Computed values

C7H5BrO2 (space group P21/c) | r2SCAN+rVV10 | valence-band separation Ev1 − Ev2: 0.00 eV
Rb3SmBi2Te6 (space group C2/m, no. 12) | r2SCAN+rVV10 | valence-band separation Ev1 − Ev2: 0.03 eV
Sr3USc2P6 (space group C2/m, no. 12) | r²SCAN | valence-band separation Ev1 − Ev2: 0.00 eV
LaCuZnP2 (space group P3m1) | r²SCAN | valence-band separation Ev1 − Ev2: 0.00 eV
LiPaSeS2 (space group P21/m) | r²SCAN | valence-band separation Ev1 − Ev2: 0.80 eV
KNaCeBr6 (space group P4_2nm, no. 102) | r2SCAN+rVV10 | valence-band separation Ev1 − Ev2: 0.00 eV
Rb2AgCdCl5 (space group Cmc2_1, no. 36) | r2SCAN+rVV10 | valence-band separation Ev1 − Ev2: 0.00 eV
La2AuGaTe5 (space group Cmc21) | r2SCAN+rVV10 | valence-band separation Ev1 − Ev2: 0.02 eV